Relaxed structures from a DFT study of the aqueous cleavage of the Sc-O bond of Sc(OH)2(H2O)-OSi(OH)3 (a cluster model of a silicate of Sc) by H2O2 (keeping its O-O bond); 3 further explicit waters

They can include metastable forms and fragments. Learned potentials proposed many of the starting structures.

The reactants' complex (15 H, 12 O, 1 Sc and 1 Si atoms, singlet), relaxed in B3LYP-D4 in a continuum of water:
29
pbc="F F F"
O 3.561 1.047 0.359
Si 1.985 0.925 -0.109
O 1.967 -0.191 -1.334
O 1.584 2.365 -0.794
O 1.005 0.498 1.08
Sc -0.793 -0.132 1.64
O 0.057 -2.176 1.737
O -2.108 -0.793 0.25
O -1.674 1.87 1.233
O -1.059 -1.452 -1.977
O -0.528 -0.229 -2.526
O 1.041 -2.679 -0.708
O -1.332 -0.098 3.523
O -1.137 2.233 -1.374
H 3.755 1.579 1.144
H 1.879 -1.137 -1.067
H 0.636 2.466 -1.036
H 0.449 -2.476 0.872
H -2.919 -0.287 0.099
H -1.323 2.612 1.749
H -1.548 2.11 0.275
H -1.506 -1.152 -1.094
H 0.404 -0.211 -2.183
H 1.332 -3.547 -1.026
H 0.27 -2.412 -1.268
H -1.121 1.356 -1.824
H -0.743 -0.036 4.288
H -0.525 -2.892 2.036
H -1.612 2.836 -1.966

The products' complex (15 H, 12 O, 1 Sc and 1 Si atoms, singlet), relaxed in B3LYP-D4 in a continuum of water:
29
pbc="F F F"
O -0.249 1.898 2.407
Si 1.17 2.087 1.625
O 1.896 3.465 2.131
O 2.195 0.835 1.908
O 0.938 2.273 0.012
Sc -0.967 -1.039 0.12
O -1.477 -3.109 0.788
O -2.035 -1.836 -1.652
O -1.713 -0.225 1.793
O 1.055 -1.545 -0.653
O 0.931 -1.261 0.782
O -0.998 0.778 -0.832
O 2.395 0.53 -1.556
O -1.181 0.012 -3.402
H -1.285 -3.365 1.705
H 2.246 3.501 3.033
H 1.885 -0.009 1.486
H -2.332 -3.511 0.569
H -1.783 -1.316 -2.463
H -1.871 -0.778 2.572
H -0.815 1.088 2.211
H 0.145 1.753 -0.359
H -1.968 -2.776 -1.882
H -0.306 -0.168 -3.779
H -1.807 1.296 -0.709
H 1.583 -0.76 -1.013
H 3.332 0.482 -1.313
H -1.006 0.438 -2.518
H 2.021 1.262 -1.01

An intermediate (15 H, 12 O, 1 Sc and 1 Si atoms, singlet), relaxed in B3LYP-D4 in a continuum of water:
29
pbc="F F F"
O -0.577 1.075 2.851
Si 0.406 1.596 1.648
O 0.376 3.245 1.621
O 1.999 1.228 1.926
O 0.014 0.888 0.262
Sc -0.774 -0.981 -0.066
O -1.69 -2.868 -0.895
O -2.844 -0.156 -0.582
O -1.718 -1.039 1.764
O 1.188 -1.932 -0.545
O 0.66 -2.122 0.812
O -0.67 -0.426 -2.308
O 3.12 -0.11 -0.264
O 1.375 1.355 -1.97
H -2.295 -2.812 -1.652
H -0.492 3.674 1.658
H 2.474 1.667 2.648
H -1.104 -3.619 -1.078
H -3.378 0.176 0.156
H -1.467 -1.788 2.323
H -1.082 0.247 2.56
H 0.882 1.351 -1.102
H -2.922 0.502 -1.291
H 0.078 0.204 -2.449
H -0.5 -1.175 -2.899
H 1.944 -1.279 -0.424
H 2.847 0.354 0.559
H 1.359 2.269 -2.288
H 2.79 0.477 -0.976

An intermediate (15 H, 12 O, 1 Sc and 1 Si atoms, singlet), relaxed in B3LYP-D4 in a continuum of water:
29
pbc="F F F"
O 0.482 -2.522 -1.133
Si 0.362 -1.191 -2.085
O -0.636 -1.53 -3.353
O 1.813 -0.83 -2.802
O -0.073 0.088 -1.218
Sc -0.2 0.346 0.806
O -0.168 1.094 2.916
O -1.809 1.819 0.526
O 1.855 1.068 0.837
O -1.335 -1.238 1.32
O 0.116 -1.57 1.323
O -1.903 -0.718 3.867
O 3.47 0.689 -1.222
O -2.009 1.751 -2.13
H 0.379 -2.303 -0.158
H -1.481 -1.959 -3.153
H 2.221 -1.487 -3.386
H -0.363 2.025 3.107
H -2.104 1.897 -0.423
H 2.372 1.095 1.656
H 2.498 0.916 0.08
H -2.599 1.844 1.087
H -0.796 0.547 3.462
H -1.527 -1.391 4.453
H -1.758 -1.057 2.935
H 2.956 0.116 -1.839
H 4.258 0.173 -0.991
H -1.282 1.094 -1.972
H -2.739 1.237 -2.508

An intermediate (15 H, 12 O, 1 Sc and 1 Si atoms, singlet), relaxed in B3LYP-D4 in a continuum of water:
29
pbc="F F F"
O -1.809 3.278 -0.049
Si -0.892 2.12 0.688
O -1.774 1.829 2.05
O 0.583 2.751 1.061
O -0.678 0.791 -0.196
Sc 0.879 -0.547 -0.284
O 1.718 0.415 -2.142
O -0.19 -1.637 -1.99
O 2.371 -2.191 -0.697
O 1.709 -0.313 1.541
O 2.208 0.716 0.606
O -0.389 -2.022 0.891
O -0.42 -0.341 3.108
O -2.454 -0.19 -1.915
H 1.172 0.432 -2.945
H -1.418 1.078 2.578
H 1.309 2.065 0.928
H 2.094 1.305 -2.055
H 2.239 -2.81 -1.433
H 2.693 -2.724 0.047
H -1.446 3.68 -0.852
H -1.889 0.301 -1.254
H -0.335 -2.588 -1.879
H -0.602 -1.639 1.772
H -1.238 -2.263 0.488
H 0.461 -0.171 2.666
H -0.23 -0.517 4.041
H -2.582 0.425 -2.653
H -1.089 -1.232 -2.119

An intermediate (15 H, 12 O, 1 Sc and 1 Si atoms, singlet), relaxed in B3LYP-D4 in a continuum of water:
29
pbc="F F F"
O -1.535 3.107 -0.662
Si -1.014 1.937 0.372
O -2.22 1.731 1.468
O 0.441 2.255 0.913
O -0.861 0.472 -0.464
Sc 0.686 -1.223 -0.245
O 1.689 -0.038 -1.85
O -0.363 -1.975 -2.121
O 1.974 -2.703 -0.404
O 0.88 -0.826 1.754
O 1.762 0.128 1.087
O -1.064 -2.376 0.571
O -1.614 -0.655 2.669
O 2.154 2.491 -1.138
H 1.892 0.92 -1.638
H -2.141 0.912 2.014
H 1.239 1.04 1.1
H 2.518 -0.422 -2.175
H -0.638 -2.905 -2.156
H 2.542 -2.979 0.328
H -2.475 3.129 -0.896
H -1.655 0.133 -0.907
H 0.114 -1.812 -2.951
H -1.487 -1.918 1.333
H -1.784 -2.665 -0.011
H -0.634 -0.563 2.55
H -1.757 -0.876 3.602
H 1.838 3.15 -1.774
H 1.516 2.533 -0.37

An intermediate (15 H, 12 O, 1 Sc and 1 Si atoms, singlet), relaxed in B3LYP-D4 in a continuum of water:
29
pbc="F F F"
O -2.914 -1.18 -0.394
Si -1.739 -1.517 0.7
O -2.45 -1.901 2.137
O -0.899 -2.889 0.295
O -0.671 -0.322 0.766
Sc -0.2 1.224 -0.477
O -0.615 2.798 0.723
O -1.841 0.939 -1.568
O 0.656 2.718 -1.932
O 1.762 2.553 1.658
O 1.881 1.524 0.649
O 1.703 -2.427 -0.424
O 1.188 -0.092 -1.626
O 1.753 -0.779 1.906
H -2.67 -0.388 -0.958
H -3.12 -1.293 2.483
H -1.361 -3.739 0.259
H -1.395 2.779 1.295
H -2.243 1.549 -2.201
H 0.656 3.651 -1.663
H 1.534 2.553 -2.312
H 0.795 2.815 1.497
H 0.985 -0.244 -2.562
H 2.073 -1.432 1.252
H 0.798 -2.754 -0.205
H 1.41 -0.984 -1.237
H 2.141 -3.141 -0.91
H 0.797 -0.696 1.66
H 1.986 0.677 1.186

The products' complex (15 H, 12 O, 1 Sc and 1 Si atoms, singlet), relaxed in B3LYP-D4 in a continuum of water:
29
pbc="F F F"
O 0.301 1.781 2.571
Si 1.304 2.393 1.438
O 2.065 3.719 2.034
O 2.527 1.352 1.099
O 0.481 2.812 0.087
Sc -0.679 -0.983 -0.067
O -1.075 -3.039 0.784
O -1.004 -2.231 -1.961
O -1.218 -0.138 1.703
O 1.426 -1.706 -0.499
O 1.219 -0.945 0.732
O -0.387 0.693 -1.215
O 2.095 0.305 -2.111
O -2.935 -0.881 -0.436
H -0.823 -3.822 0.268
H 1.531 4.496 2.251
H 2.189 0.435 0.903
H -0.782 -3.213 1.692
H -0.182 -2.498 -2.402
H -2.148 0.05 1.89
H -0.324 1.037 2.266
H 0.099 2.046 -0.443
H -1.571 -1.88 -2.666
H -3.421 -0.121 -0.078
H -1.045 0.909 -1.891
H 1.842 -1.037 -1.122
H 1.165 0.587 -1.873
H -3.323 -1.052 -1.308
H 2.672 0.931 -1.647

The reactants' complex (15 H, 12 O, 1 Sc and 1 Si atoms, singlet), relaxed in B3LYP-D4 in a continuum of water:
29
pbc="F F F"
O -1.265 -1.616 -1.488
Si 0.232 -2.14 -0.988
O 0.106 -3.75 -0.676
O 1.319 -2.087 -2.219
O 0.691 -1.227 0.251
Sc 0.421 0.709 0.666
O 2.199 1.377 -0.018
O -2.984 -1.483 0.703
O -0.078 2.842 1.258
O 2.179 0.508 -2.459
O 1.07 1.27 -2.993
O 1.355 0.565 2.723
O -0.694 0.934 -1.059
O -1.383 0.289 1.901
H -1.345 1.649 -1.107
H -0.557 -4.034 -0.03
H 1.694 -1.183 -2.369
H 2.289 0.89 -1.518
H -3.032 -2.336 1.162
H -1.01 3.098 1.352
H 0.338 3.552 0.743
H 2.511 2.284 0.103
H -2.458 -1.657 -0.113
H 0.943 -0.015 3.383
H 2.309 0.394 2.774
H -1.258 -0.614 -1.459
H -2.026 -0.368 1.505
H 0.346 1.138 -2.297
H -1.913 1.01 2.271

An intermediate (15 H, 12 O, 1 Sc and 1 Si atoms, singlet), relaxed in B3LYP-D4 in a continuum of water:
29
pbc="F F F"
O -1.441 3.209 -0.808
Si -0.788 2.131 0.236
O -1.93 1.985 1.39
O 0.665 2.606 0.771
O -0.522 0.65 -0.475
Sc 1.28 -0.8 -0.211
O 2.254 0.632 -1.683
O 0.484 -1.459 -2.277
O 2.66 -2.216 -0.451
O 1.301 -0.49 1.793
O 2.122 0.526 1.102
O -0.36 -2.287 0.335
O -0.848 0.257 3.131
O -2.542 -1.078 -0.856
H 3.002 1.149 -1.346
H -1.648 1.371 2.124
H 1.305 1.827 0.966
H 2.54 0.277 -2.539
H -0.301 -0.994 -2.608
H 3.199 -2.524 0.29
H -0.913 3.49 -1.57
H -1.327 0.109 -0.685
H 0.277 -2.403 -2.361
H -0.499 -2.371 1.291
H -1.233 -2.019 -0.035
H 0.002 0.021 2.645
H -0.565 0.655 3.968
H -3.373 -0.918 -0.381
H -2.801 -1.335 -1.756
